First-principles data

Crystal & Space group & Case & Theory & Remark & Result \\
\hline
Rb4Au2O & C2/m & (010) surface, 10.8 Å film & vdW-DF-cx & doubtful: it includes the strain energy of another functional's geometry & γ_surf 0.38 J/m² \\
Sn3PtS8 & R-3m & neutral S-on-Sn antisite, 24-atom cell & HSE06+D3(BJ) & - & calculated widest band gap in the vicinity of the Fermi level 1.361 eV; calculated energy separation between the highest filled and lowest empty states 1.361 eV \\
ordered Zr1.5Ti1.5Ir & R32 & - & HSE06 & - & calculated E_gap 0.00 eV \\
Zr2HfS6 & P-31m & - & rev-vdW-DF2 & - & calculated E_gap 0.78 eV \\
kesterite-type ZnCu2GeTe4 & - & substitutional Ta impurity at the Cu site (site 2 of 2), 1 out of 8 & PBEsol & doubtful & net spin magnetic moment per cell 0.000 μ_B; highest spin magnetic moment among all atomic sites 0.000 μ_B \\
ordered In0.75Ga0.25Te0.25Se0.75 & Cm & substitutional Br impurity at the Te site (next to 3 In), 1 out of 6 & LDA & doubtful: it includes the strain energy of another functional's geometry & substitution energy -0.38 eV \\
GeSeTe & C2/m & two-dimensional crystal, 1L nanosheet & rVV10 & - & formation energy per atom 0.03 eV/atom \\
MgB4 & Pnma & Cr substituting for Mg, 1 in 8 & B3LYP & doubtful: a hybrid seldom loses a moment, so this one has probably kept a false state from its start & calculated energy separation between the highest filled and lowest empty states 0.000 eV; net spin magnetic moment per cell 0.000 μ_B; highest spin magnetic moment among all atomic sites 0.049 μ_B \\